gaseous S2F2⁻ (doublet, anion of: disulfur difluoride) was studied in ωB97X-D3(BJ), where its min. signed Hirshfeld charge on one F atom equals -0.53 e, its highest q_Hirshfeld among the F atoms equals -0.26 e, its min. signed Hirshfeld charge on one S atom equals -0.15 e, its highest q_Hirshfeld among the S atoms equals -0.07 e, its lowest spin population on an individual fluorine atom from Hirshfeld analysis equals 0.02 and its maximum Hirshfeld spin population ρ_s(F) equals 0.15.

Within ωB97X-D3(BJ), gaseous (SiF3)2O⁺ (doublet, cation of: hexafluorodisiloxane) is found to have a min. signed Hirshfeld charge on one F atom of -0.11 e, a highest q_Hirshfeld among the F atoms of -0.10 e, a partial charge per Si atom (Hirshfeld) of 0.81 e, a net Hirshfeld charge on the O atom of 0.03 e, a lowest spin population on an individual fluorine atom from Hirshfeld analysis of 0.00 and a maximum Hirshfeld spin population ρ_s(F) of 0.03.

gaseous CF3COOH (name: trifluoroacetic acid) was studied in ωB97X-D3(BJ), where its min. signed Hirshfeld charge on one F atom equals -0.07 e, its highest q_Hirshfeld among the F atoms equals -0.06 e, its min. signed Hirshfeld charge on one C atom equals 0.18 e, its highest q_Hirshfeld among the C atoms equals 0.21 e, its Hirshfeld charge of the OH group equals 0.06 e and its net Hirshfeld charge on the oxygen atom carrying no hydrogen atoms equals -0.25 e.

gaseous CF3CHFCHF2⁻ (doublet, much stretched, anion of: 1,1,1,2,3,3-hexafluoropropane) was studied in ωB97X-D3(BJ), where its min. signed Hirshfeld charge on one F atom equals -0.51 e, its highest q_Hirshfeld among the F atoms equals -0.10 e, its lowest spin population on an individual fluorine atom from Hirshfeld analysis equals 0.00 and its maximum Hirshfeld spin population ρ_s(F) equals 0.25.